{"formula": "the gas-phase reaction Al(EtCp)I2 → Al(EtCp)I + I", "xc": "ωB97M-V//PBE0-D3(BJ)", "remark": "not checked against measurements", "heat of reaction, ΔH, at 298 K [kJ/mol]": 308.2}
{"formula": "gas-phase reaction Al(N(CH3)2)Br2 → Al(CH3NCH2)Br2 + H", "xc": "CCSD(T)//PBE0-D3(BJ)", "remark": "not checked against measurements", "heat of reaction, ΔH, at 298 K [kJ/mol]": 386.9}
{"formula": "gas-phase reaction In(NMe2)3 → InH(NMe2)2 + MeN=CH2", "xc": "PBE0-D3(BJ)", "remark": "not checked against measurements", "ΔrH(298 K) [kJ/mol]": 87.7, "ΔS(298 K, 1 bar) for the reaction [J/(mol K)]": 173}
{"formula": "gas-phase reaction RuOF4 → RuOF3 + F", "xc": "rev-vdW-DF2//PBE0-D3(BJ)", "remark": "not checked against measurements", "heat of reaction, ΔH, at 298 K [kJ/mol]": 356.8}
{"formula": "gas-phase reaction Si(NEtMe)4 + HF → SiF(NEtMe)3 + HNEtMe", "xc": "ωB97M-V//PBE0-D3(BJ)", "remark": "not checked against measurements", "ΔrH(298 K) [kJ/mol]": -90.0, "Gibbs energy change on reaction at 298 K and 1 bar [kJ/mol]": -105, "Gibbs energy change on reaction at 500 K and 1 bar [kJ/mol]": -115, "Gibbs energy change on reaction at 700 K and 1 bar [kJ/mol]": -125}
{"formula": "gas-phase reaction SiH3OC(CF3)(CHC(CF3)(O)) → Hhfac + SiH2", "case": "Hhfac: hexafluoroacetylacetone (enol)", "xc": "r²SCAN-D4//PBE0-D3(BJ)", "remark": "not checked against measurements", "heat of reaction, ΔH, at 298 K [kJ/mol]": 287.1}
{"formula": "gas-phase reaction Mo(PhMe)2 → Mo(cyclo[C(CH2)CHCHCHCHCH])(PhMe) + H", "xc": "r²SCAN-D4//PBE0-D3(BJ)", "remark": "not checked against measurements", "heat of reaction, ΔH, at 298 K [kJ/mol]": 345.5}
{"formula": "gas-phase reaction SiMe3(NEt2) + HF → SiMe2F(NEt2) + CH4", "xc": "PBE0-D3(BJ)", "ΔrH(298 K) [kJ/mol]": -154.0, "ΔS(298 K, 1 bar) for the reaction [J/(mol K)]": -3}
{"formula": "the gas-phase reaction Nb(NtBu)Et3 → Nb(NtBu)HEt2 + C2H4", "xc": "r²SCAN-D4//PBE0-D3(BJ)", "remark": "not checked against measurements", "ΔrH(298 K) [kJ/mol]": 125.1}
{"formula": "the gas-phase reaction RuO4 → RuO3 + O", "xc": "RPBE//PBE0-D3(BJ)", "remark": "not checked against measurements", "heat of reaction, ΔH, at 298 K [kJ/mol]": 449.6}
{"formula": "the gas-phase reaction SiH3Me + HF → SiH3F + CH4", "xc": "ωB97M(2)//PBE0-D3(BJ)", "ΔrH(298 K) [kJ/mol]": -127.7}
{"formula": "gas-phase reaction TaCl5 → TaCl4 + Cl", "xc": "ωB97M-V//PBE0-D3(BJ)", "heat of reaction, ΔH, at 298 K [kJ/mol]": 341.2}
{"formula": "gas-phase addition pathway from MoO2Br2 + HI to MoO(OH)Br2I", "xc": "PBE0-D3(BJ)//ωB97X-D3(BJ)", "remark": "not checked against measurements", "reaction enthalpy ΔH_r (298 K) [kJ/mol]": -4.9}
{"formula": "the gas-phase reaction Si5H12 + NH3 → Si(SiH3)3(NH2) + SiH4", "xc": "PBE0-D3(BJ)", "remark": "not checked against measurements", "ΔrH(298 K) [kJ/mol]": 1.0, "ΔS(298 K, 1 bar) for the reaction [J/(mol K)]": 11}
{"formula": "gas-phase reaction Zr(N(CH3)2)4 + cyclo[NHSiH2NHSiH2] → Zr(NHSiH2NHSiH2N(CH3)2)(N(CH3)2)3", "case": "second reactant: a molecular model of a silazane ring of two Si; surface modeled: silicon nitride", "xc": "r²SCAN-D4//ωB97X-D3(BJ)", "remark": "not checked against measurements; the new group bends back onto the metal, which a surface may not allow; a structure keeps a stray imaginary mode", "reaction enthalpy ΔH_r (298 K) [kJ/mol]": -128.6}
{"formula": "gas-phase reaction HfCpCl3 + SiH(OSiH3)3 → HfHCpCl2 + SiCl(OSiH3)3", "case": "second reactant: a molecular model of a hydride; surface modeled: silica", "xc": "PW6B95-D3(BJ)//ωB97X-D3(BJ)", "remark": "not checked against measurements", "reaction enthalpy ΔH_r (298 K) [kJ/mol]": 90.5}
{"formula": "gas-phase reaction BH2(tBu) → BH3 + Me2C=CH2", "xc": "ωB97M-V//PBE0-D3(BJ)", "remark": "not checked against measurements", "ΔrH(298 K) [kJ/mol]": 114.0, "Gibbs energy change on reaction at 298 K and 1 bar [kJ/mol]": 71, "Gibbs energy change on reaction at 500 K and 1 bar [kJ/mol]": 42, "Gibbs energy change on reaction at 700 K and 1 bar [kJ/mol]": 14}
{"formula": "protolytic elimination of HCl from NiCl2 + CH3OH to form Ni(CH3O)Cl in the gas phase", "xc": "r²SCAN-D4//ωB97X-D3(BJ)", "remark": "the same calculation in ωB97M-V missed its lab check on transition metals' reaction enthalpies", "reaction enthalpy ΔH_r (298 K) [kJ/mol]": 45.5}
{"formula": "reaction of MoI4 with SiH4 to form Mo(SiH3)I3 and HI in the gas phase", "xc": "ωB97M-V//ωB97X-D3(BJ)", "remark": "not checked against measurements", "reaction enthalpy ΔH_r (298 K) [kJ/mol]": 91.5, "ΔG_r at 1 bar and 100 °C [kJ/mol]": 83.5, "ΔG_r at 1 bar and 200 °C [kJ/mol]": 80.9, "ΔG_r at 1 bar and 300 °C [kJ/mol]": 78.2, "ΔG_r at 1 bar and 400 °C [kJ/mol]": 75.2}
{"formula": "gas-phase reaction CH3C(CH2)NC(CH3)NCCH2 → CH3C(NH)NCCH2 + CH2CCH2", "xc": "ωB97M(2)//PBE0-D3(BJ)", "remark": "not checked against measurements", "heat of reaction, ΔH, at 298 K [kJ/mol]": 141.5}
{"formula": "gas-phase reaction GeH2 → Ge + H2", "xc": "r²SCAN-D4//PBE0-D3(BJ)", "remark": "not checked against measurements", "ΔrH(298 K) [kJ/mol]": 124.2}
{"formula": "the gas-phase reaction BiH2(SiH3) → BiH + SiH4", "xc": "r²SCAN-D4//PBE0-D3(BJ)", "remark": "not checked against measurements; spin-orbit coupling is treated only roughly", "ΔrH(298 K) [kJ/mol]": 39.3}
{"formula": "gas-phase reaction Hf(CH3)2Cp2 + SiF(OH)(OSiH3)2 → Hf(OSiF(OSiH3)2)(CH3)2Cp + CpH", "case": "second reactant: a molecular model of a silanol beside a fluoride; surface modeled: silica", "xc": "PBE0-D3(BJ)//ωB97X-D3(BJ)", "remark": "not checked against measurements", "reaction enthalpy ΔH_r (298 K) [kJ/mol]": -13.6}
{"formula": "gas-phase reaction Al(N(CH3)2)2Cp → AlCp + CH3N(CH3)N(CH3)CH3", "xc": "ωB97M-V//PBE0-D3(BJ)", "remark": "not checked against measurements", "heat of reaction, ΔH, at 298 K [kJ/mol]": 257.4}